orthorhombic Sr3PbH2 [Cmcm] was studied in r²SCAN, where its formation enthalpy equals -0.7 eV per atom. monoclinic SrCaAl2O5 [Cm] was studied in MACE-MPA-0 (machine-learned potential), where its formation enthalpy equals -3.1 eV per atom. monoclinic Rh3MnAs4 [Pm] was studied in MS-PBEl (remark: doubtful), where its formation enthalpy equals -0.5 eV per atom. Within PBEsol, rhombohedral Mn4GaSi3 [R3] is found to have a formation enthalpy of -0.4 eV per atom. Within LDA, rhombohedral HfNbZrS6 [R3] (remark: doubtful: it includes the strain energy of another functional's geometry) is found to have a formation enthalpy of -1.5 eV per atom. Within r²SCAN, monoclinic Sc5NbRu8In2 [P2/m] is found to have a formation enthalpy of -0.5 eV per atom. RbIrAsO6 [P312] was studied in r²SCAN, where its formation enthalpy equals -1.2 eV per atom. Within PBEsol, Cu3Te6BrCl2 [P1] is found to have a formation enthalpy of -0.2 eV per atom.